Computed values

formula & symmetry & functional & remark & result \\
\hline
MnFe$_3$Ir$_3$Pd & C2/m & DFT (r2SCAN) & - & maximum local moment m$_{max}$ 3.83 μB; magnetization 0.00 T; magnitude of the spin polarisation of the Fermi-level density of states 0.0 %; energy gain of the FM state over the most stable alternative spin configuration -54.4 meV per magnetic atom \\
Cs2AgBaCl6 & Fm-3m & DFT (r2SCAN) & - & maximum local moment m$_{max}$ 0.41 μB; magnetization 0.03 T; energy gain of the FM state over the most stable alternative spin configuration 0.0 meV per magnetic atom \\
MnP$_2$O$_6$ & C2 & DFT (PBE) & - & maximum local moment m$_{max}$ 4.00 μB; magnetization 0.00 T; energy gain of the FM state over the most stable alternative spin configuration -3 meV per magnetic atom \\
Mn(NH$_2$)$_2$ & Ibam & r2SCAN+rVV10 & - & maximum local moment m$_{max}$ 3.74 μB; magnetization 0.00 T; energy gain of the FM state over the most stable alternative spin configuration -300 meV per magnetic atom \\
La$_8$Ni$_4$Al$_4$I$_3$ & P-6m2 & DFT (r2SCAN) & the magnetic order is undecided & maximum local moment m$_{max}$ 0.07 μB; magnetization 0.00 T; magnitude of the spin polarisation of the Fermi-level density of states 2 %; energy gain of the FM state over the most stable alternative spin configuration 4 meV per magnetic atom \\
Mn$_4$SeS$_3$ & P-6m2 & DFT (r2SCAN) & - & maximum local moment m$_{max}$ 4.27 μB; magnetization 0.00 T; energy gain of the FM state over the most stable alternative spin configuration -209 meV per magnetic atom \\
TlMnSe$_2$ & P6$_3$/mmc & DFT (r2SCAN) & - & maximum local moment m$_{max}$ 4.02 μB; magnetization 0.49 T; magnitude of the spin polarisation of the Fermi-level density of states 92 %; energy gain of the FM state over the most stable alternative spin configuration 72.9 meV per magnetic atom \\
BaSr$_3$Nb$_2$Mo$_2$O$_{12}$ & P-4 & DFT (r2SCAN) & - & maximum local moment m$_{max}$ 1.35 μB; magnetization 0.00 T; energy gain of the FM state over the most stable alternative spin configuration -173 meV per magnetic atom \\
orthorhombic BeFeCrO4 & Pnma, #62 & DFT (r2SCAN) & - & maximum local moment m$_{max}$ 3.88 μB; magnetization 0.36 T; energy gain of the FM state over the most stable alternative spin configuration -99 meV per magnetic atom \\
MnVO(PO$_4$) & C2/c & r2SCAN+rVV10 & the magnetic order is undecided & maximum local moment m$_{max}$ 4.01 μB; magnetization 0.00 T; energy gain of the FM state over the most stable alternative spin configuration -1 meV per magnetic atom \\
VOF$_2$ & P4/nmm & r2SCAN+rVV10 & - & maximum local moment m$_{max}$ 0.72 μB; magnetization 0.00 T; energy gain of the FM state over the most stable alternative spin configuration -35 meV per magnetic atom \\
Co$_4$Fe$_3$S$_8$ & P222 & DFT (r2SCAN) & - & maximum local moment m$_{max}$ 3.36 μB; magnetization 0.08 T \\